[r2SCAN] rhombohedral Li3NbSeTe3 [R3m, #160]: volume = 27.9 A^3/atom